## ordered Hf0.25Zr0.75O2 (P-4m2), +3% (001) biaxial strain, out-of-plane dimension fixed
PBEsol results
electron effective mass: 0.78 m_e